Calculated properties

PhSH adsorbed on amorphous HfO2 with 6.7 OH per nm², molecular adsorption, coverage 0.84 nm⁻² by r²SCAN+rVV10 (remark: one small patch, and a learned potential made the glass) → min. d(S–Hf), adsorbate S to surface Hf 3.03 Å